We ran HSE06 on r2SCAN geometries on a Ga atom (bonded to 4 O and 1 H; to 4 O without the defect; 1.66 Å from the defect) at an O vacancy holding one H (charge -1; as H on metal; the missing O was bonded to 3 Ga; nearest metals Ga at 1.7 Å, Ga at 1.8 Å, Ga at 2.5 Å, Ga at 3.0 Å and Ga at 3.7 Å) in Ga2O3 in the amorphous phase (remark: such values missed their lab check; a learned potential made the glass; metals trap two of the electrons, and in HSE06 such forms are almost never as stable as charge +1) and found that its C_Q (e²qQ/h) of ⁷¹Ga is 22.4 MHz.
We ran HSE06 on Sb_Al in monoclinic GaAl7N8 (Cm) (chemically ordered alloy, 4b site, 4 N neighbors, mean bond length 1.89 Å) and found that its d_min(Sb–N), q = -2 is 2.15 Å and its displacement of Sb from the lattice site in charge state -2 is 0.41 Å.